{"formula": "rock-salt rubidium iodide", "xc": "DFT (PBEsol)", "bulk modulus [GPa]": 11, "expt.": "bulk modulus 10.6 GPa (rocksalt, 293 K)"}
{"formula": "LuAu2", "sg": "I4/mmm, tetragonal", "xc": "DFT (PBEsol)", "density [g/cm³]": 16.33, "mean distance to the nearest neighbour [Å]": 2.931, "lattice constant a [Å]": 3.617, "lattice constant c [Å]": 8.843, "mean distance from the Lu site to its 10 nearest neighbours [Å]": 2.949, "expt.": "a = 3.623, c = 8.875 Å (MoSi2 type)"}